We ran PET-OMat-S (machine-learned potential) on tetragonal TiTa2Ir (P4_2/mmc, #131) (remark: without LO-TO splitting) and found that its highest Γ-point phonon frequency is 319 cm-1. When tetragonal WRh (P4/mmm, #123) is calculated with DFT (r2SCAN) (remark: without LO-TO splitting), the highest Γ-point phonon frequency is 185 cm-1.